trigonal TaWCN (space group P3m1, #156) / PET-OMat-S (machine-learned potential) / single-crystal elastic constant C44 227.5 GPa / ν_VRH 0.255 / polycrystalline longitudinal elastic wave velocity vl 6.380 km/s / polycrystalline transverse sound velocity 3.657 km/s / ΘD (elastic) 546.7 K
tetragonal PbCuTe2 (space group P4/mmm, #123) / MACE-MPA-0 (machine-learned potential) / single-crystal elastic constant C44 10.51 GPa / ν_VRH 0.338 / polycrystalline longitudinal elastic wave velocity vl 2.926 km/s / polycrystalline transverse sound velocity 1.448 km/s / ΘD (elastic) 157.6 K
tetragonal Ga2Al2B3As7 (space group I-4m2, #119) / PET-MAD-S 1.6 (machine-learned potential) / single-crystal elastic constant C44 76.18 GPa / ν_VRH 0.210 / empirically estimated Vickers hardness 9.420 GPa / polycrystalline longitudinal elastic wave velocity vl 5.973 km/s / polycrystalline transverse sound velocity 3.617 km/s / ΘD (elastic) 448.7 K
Ti4S7Se (space group R3m) / PET-OMAD-S (machine-learned potential) / single-crystal elastic constant C44 28.46 GPa / ν_VRH 0.258 / polycrystalline longitudinal elastic wave velocity vl 4.883 km/s / polycrystalline transverse sound velocity 2.789 km/s / ΘD (elastic) 347.2 K
MgZn4O5 (space group R3m) / MACE-MPA-0 (machine-learned potential) / single-crystal elastic constant C44 37.07 GPa
rhombohedral Zn2HfSiO6 (space group R3, #146) / SevenNet-0 (machine-learned potential) / single-crystal elastic constant C44 92.81 GPa
SnGe5N8 (space group R-3m) / PET-OMat-S (machine-learned potential) / single-crystal elastic constant C44 131.9 GPa
Mg6AuPd (space group P4/mmm) / EAM (force field) / single-crystal elastic constant C44 36.42 GPa
tetragonal MoCrN (space group P4/nmm, #129) / MACE-MPA-0 (machine-learned potential) / single-crystal elastic constant C44 65.81 GPa / ν_VRH 0.351 / polycrystalline longitudinal elastic wave velocity vl 6.869 km/s / polycrystalline transverse sound velocity 3.293 km/s / ΘD (elastic) 498.2 K
trigonal GaAlSb2 (space group P3m1, #156) / PET-MAD-S 1.6 (machine-learned potential) / single-crystal elastic constant C44 23.71 GPa / ν_VRH 0.258 / empirically estimated Vickers hardness 4.417 GPa / polycrystalline longitudinal elastic wave velocity vl 4.306 km/s / polycrystalline transverse sound velocity 2.461 km/s / ΘD (elastic) 264.2 K; vs lab value: Al0.5Ga0.5Sb (alloy, F-43m): Knoop hardness = 335 kgf/mm² (polycrystal)
rhombohedral Cd3Zn2S4Se (space group R3m, #160) / PET-OMat-S (machine-learned potential) / single-crystal elastic constant C44 18.44 GPa / ν_VRH 0.330 / polycrystalline longitudinal elastic wave velocity vl 4.245 km/s / polycrystalline transverse sound velocity 2.136 km/s / ΘD (elastic) 245.9 K
trigonal Mg8S4Se3Te (space group P3m1, #156) / MACE-MPA-0 (machine-learned potential) / single-crystal elastic constant C44 13.79 GPa / ν_VRH 0.350 / polycrystalline longitudinal elastic wave velocity vl 5.096 km/s / polycrystalline transverse sound velocity 2.451 km/s / ΘD (elastic) 276.9 K
cubic perovskite YAlO3 / GGA-PBEsol / single-crystal elastic constant C44 153.0 GPa
trigonal CdMg3S2Se2 (space group P3m1, #156) / PET-OMAD-S (machine-learned potential) / single-crystal elastic constant C44 12.77 GPa
rhombohedral MgB2ZrO6 (space group R-3, #148) / MACE-MPA-0 (machine-learned potential) / single-crystal elastic constant C44 59.66 GPa / ν_VRH 0.267 / polycrystalline longitudinal elastic wave velocity vl 7.783 km/s / polycrystalline transverse sound velocity 4.391 km/s / ΘD (elastic) 668.3 K
trigonal FeCoNi2 (space group P-3m1, #164) / EAM (force field) / single-crystal elastic constant C44 57.56 GPa / ν_VRH 0.326 / polycrystalline longitudinal elastic wave velocity vl 5.349 km/s / polycrystalline transverse sound velocity 2.717 km/s / ΘD (elastic) 406.4 K